| Compound | Space group | Case | experimental value | Theory | Remark | Result |
|---|---|---|---|---|---|---|
| ZrTiN2 | R-3m | - | - | rSCAN | - | density of states N(E) averaged over approximately EF ± 0.2 eV 0.396 states/eV per atom; average electron speed at the Fermi level 6.742 10⁵ m/s |
| Cu3IrZr4 | P4/mmm | - | - | DFT (PBEsol) | - | density of states N(E) averaged over approximately EF ± 0.2 eV 0.973 states/eV per atom |
| WMo3SeTe7 | - | sheet | - | DFT (PBE) | - | density of states N(E) averaged over approximately EF ± 0.2 eV 0.265 states/eV per atom |
| HfWS2Te2 | P-6m2 | (0001) plane strained biaxially by +1%, remaining dimensions unchanged | - | rev-vdW-DF2 | - | density of states N(E) averaged over approximately EF ± 0.2 eV 0.464 states/eV per atom |
| LiLaRu2O6 | P4/mmm | - | - | optB88-vdW | - | density of states N(E) averaged over approximately EF ± 0.2 eV 0.724 states/eV per atom; spin polarization around the Fermi energy 12.27 %; maximum local spin moment 0.374 μB |
| W6TaTi | Pmmm | - | - | SCAN | - | density of states N(E) averaged over approximately EF ± 0.2 eV 0.496 states/eV per atom |
| Ti2MoNbSi4 | Pmm2 | - | - | DFT (r2SCAN) | - | density of states N(E) averaged over approximately EF ± 0.2 eV 0.421 states/eV per atom |
| ZrRuGe2Si2 | C2 | -3% uniaxial strain along [010] | - | DFT (PBE) | doubtful: the average over energy may be far from the value at the Fermi level itself, and can even change the other way | density of states N(E) averaged over approximately EF ± 0.2 eV 0.293 states/eV per atom |
| Cu | - | - | shear modulus = 44.1 GPa (fcc, polycrystal, annealed bar), Young's modulus = 130 GPa (soft), C11 = 169 GPa (cubic, 298 K), C12 = 121.4 GPa (fcc) | DFT (PBEsol) | - | density of states N(E) averaged over approximately EF ± 0.2 eV 0.296 states/eV per atom; average electron speed at the Fermi level 10.98 10⁵ m/s; G_VRH 58.59 GPa; Young's modulus (Voigt–Reuss–Hill average) 157.1 GPa; C11 204.2 GPa; C12 144.3 GPa |
| PdTiGe | P-62m | ε_biax = -3% in the (0001) plane | - | DFT (PBE) | - | density of states N(E) averaged over approximately EF ± 0.2 eV 0.568 states/eV per atom |
| AlRuLa2O6 | P4/mmm | under 9 GPa | - | DFT (PBE) | - | density of states N(E) averaged over approximately EF ± 0.2 eV 0.306 states/eV per atom; spin polarization around the Fermi energy -15.41 %; maximum local spin moment 0.382 μB |
| Ti2HfN3 | P-3m1 | -1.5% strain applied along the [0001] axis | - | DFT (r2SCAN) | - | density of states N(E) averaged over approximately EF ± 0.2 eV 0.333 states/eV per atom |
| AgNi | P4/mmm | - | - | DFT (LDA) | - | density of states N(E) averaged over approximately EF ± 0.2 eV 1.267 states/eV per atom; average electron speed at the Fermi level 2.783 10⁵ m/s; spin polarization around the Fermi energy -36.59 %; maximum local spin moment 0.187 μB |
| Ga2RhLi | Fm-3m | - | - | rSCAN | - | density of states N(E) averaged over approximately EF ± 0.2 eV 0.346 states/eV per atom; average electron speed at the Fermi level 8.967 10⁵ m/s |
| PdB | Pnma | - | - | DFT (r2SCAN) | - | density of states N(E) averaged over approximately EF ± 0.2 eV 0.330 states/eV per atom |
| FeVCl6 | - | two-dimensional crystal, at the lattice parameters of VFeBr6 | - | RPBE | - | density of states N(E) averaged over approximately EF ± 0.2 eV 0.729 states/eV per atom; spin polarization around the Fermi energy -100 %; maximum local spin moment 3.790 μB |
| Pd2Ni2SiGe3 | Pm | - | - | DFT (PBEsol) | - | density of states N(E) averaged over approximately EF ± 0.2 eV 0.325 states/eV per atom |
| Cs2CoO2 | I4/mmm | - | - | DFT (PBEsol) | doubtful: the average over energy may be far from the value at the Fermi level itself, and can even change the other way | density of states N(E) averaged over approximately EF ± 0.2 eV 0.539 states/eV per atom; spin polarization around the Fermi energy -42.53 % |
| Bi2CaBaSb2 | Cm | - | - | AM05 | - | density of states N(E) averaged over approximately EF ± 0.2 eV 0.496 states/eV per atom |
| Ta2CuAl | Pmmm | - | - | DFT (PBE) | - | density of states N(E) averaged over approximately EF ± 0.2 eV 0.526 states/eV per atom |
| Al2Cu3Ru3 | R-3m | - | - | DFT (r2SCAN) | - | density of states N(E) averaged over approximately EF ± 0.2 eV 0.475 states/eV per atom; spin polarization around the Fermi energy -12.76 %; maximum local spin moment 1.629 μB |
| hcp Cd | P63/mmc | at 2 GPa | - | SCAN | - | density of states N(E) averaged over approximately EF ± 0.2 eV 0.192 states/eV per atom; average electron speed at the Fermi level 14.72 10⁵ m/s |
| Ti4C3 | R-3m | on the lattice of Al4C3 | - | RPBE | - | density of states N(E) averaged over approximately EF ± 0.2 eV 0.715 states/eV per atom |
| Nb2N3 | P-3m1 | - | - | DFT (PBE) | - | density of states N(E) averaged over approximately EF ± 0.2 eV 0.364 states/eV per atom |
| TiZrSi2 | Pmmm | under 4 GPa | - | optB88-vdW | - | density of states N(E) averaged over approximately EF ± 0.2 eV 0.500 states/eV per atom; average electron speed at the Fermi level 4.529 10⁵ m/s |
| BiTaSe4 | P-6m2 | -0.75% biaxial strain in the (0001) plane | - | PBE+D3(BJ) | - | density of states N(E) averaged over approximately EF ± 0.2 eV 0.733 states/eV per atom; energy relative to the unstrained structure 1.201 meV/atom; average in-plane stress (tensile positive) -0.969 GPa |
| GaAuO2 | P3m1 | - | - | DFT (r2SCAN) | doubtful | density of states N(E) averaged over approximately EF ± 0.2 eV 0.254 states/eV per atom |
| NbTe2 | - | sheet | - | DFT (PBEsol) | - | density of states N(E) averaged over approximately EF ± 0.2 eV 1.141 states/eV per atom; in-plane ⟨Y2D⟩ 40.55 N/m |
| BeSnSe2 | R-3m | - | - | DFT (PBEsol) | - | density of states N(E) averaged over approximately EF ± 0.2 eV 0.188 states/eV per atom; average electron speed at the Fermi level 5.440 10⁵ m/s |
| TiHfGe2 | Pmn21 | - | - | DFT (PBEsol) | doubtful | density of states N(E) averaged over approximately EF ± 0.2 eV 0.273 states/eV per atom |
| SnLi2Mn | Fm-3m | - | - | DFT (PBE) | - | density of states N(E) averaged over approximately EF ± 0.2 eV 0.506 states/eV per atom; average electron speed at the Fermi level 5.114 10⁵ m/s; spin polarization around the Fermi energy -43.38 %; maximum local spin moment 3.892 μB; G_VRH 23.04 GPa; Young's modulus (Voigt–Reuss–Hill average) 57.92 GPa |
| InCuCs2Cl6 | Fm-3m | - | - | DFT (PBE) | doubtful | density of states N(E) averaged over approximately EF ± 0.2 eV 0.088 states/eV per atom |